At the PBE level, the SnPbGe2(11-20) surface (R3m, No. 160) (film thickness 8.9 Å) shows an E_surf of 0.6 J/m2.